Relaxed structures from a DFT study of PH adsorbed on Rh(100)

They can include metastable forms and reference structures, such as a clean host or a free molecule. Learned potentials proposed many of the starting structures, and made any amorphous part.

A slab (HPRh80), relaxed in rev-vdW-DF2 with the first 48 atoms held:
82
Lattice="10.7803 0 0 0 10.7803 0 0 0 22.5" pbc="T T F"
Rh 0 0 6
Rh 2.695 0 6
Rh 5.39 0 6
Rh 8.085 0 6
Rh 0 2.695 6
Rh 2.695 2.695 6
Rh 5.39 2.695 6
Rh 8.085 2.695 6
Rh 0 5.39 6
Rh 2.695 5.39 6
Rh 5.39 5.39 6
Rh 8.085 5.39 6
Rh 0 8.085 6
Rh 2.695 8.085 6
Rh 5.39 8.085 6
Rh 8.085 8.085 6
Rh 1.347 1.347 7.906
Rh 4.043 1.347 7.906
Rh 6.738 1.347 7.906
Rh 9.433 1.347 7.906
Rh 1.347 4.043 7.906
Rh 4.043 4.043 7.906
Rh 6.738 4.043 7.906
Rh 9.433 4.043 7.906
Rh 1.347 6.738 7.906
Rh 4.043 6.738 7.906
Rh 6.738 6.738 7.906
Rh 9.433 6.738 7.906
Rh 1.347 9.433 7.906
Rh 4.043 9.433 7.906
Rh 6.738 9.433 7.906
Rh 9.433 9.433 7.906
Rh 0 0 9.811
Rh 2.695 0 9.811
Rh 5.39 0 9.811
Rh 8.085 0 9.811
Rh 0 2.695 9.811
Rh 2.695 2.695 9.811
Rh 5.39 2.695 9.811
Rh 8.085 2.695 9.811
Rh 0 5.39 9.811
Rh 2.695 5.39 9.811
Rh 5.39 5.39 9.811
Rh 8.085 5.39 9.811
Rh 0 8.085 9.811
Rh 2.695 8.085 9.811
Rh 5.39 8.085 9.811
Rh 8.085 8.085 9.811
Rh 4.043 1.346 11.733
Rh 9.433 1.348 11.737
Rh 1.353 1.353 11.72
Rh 6.732 1.353 11.72
Rh 1.346 4.043 11.733
Rh 4.043 4.043 11.725
Rh 6.739 4.043 11.733
Rh 9.433 4.043 11.738
Rh 1.353 6.732 11.72
Rh 4.043 6.739 11.733
Rh 6.732 6.732 11.72
Rh 9.433 6.737 11.737
Rh 1.348 9.433 11.737
Rh 4.043 9.433 11.738
Rh 6.737 9.433 11.737
Rh 9.433 9.433 11.738
Rh 0.031 0.031 13.624
Rh 2.703 0.008 13.553
Rh 5.382 0.008 13.553
Rh 8.054 0.031 13.624
Rh 0.008 2.703 13.553
Rh 2.695 2.695 13.554
Rh 5.39 2.696 13.554
Rh 8.078 2.703 13.553
Rh 0.008 5.382 13.553
Rh 2.696 5.39 13.554
Rh 5.39 5.39 13.554
Rh 8.078 5.382 13.553
Rh 0.031 8.054 13.624
Rh 2.703 8.078 13.553
Rh 5.382 8.078 13.553
Rh 8.054 8.054 13.624
P 9.433 9.433 14.865
H 9.432 9.432 16.297
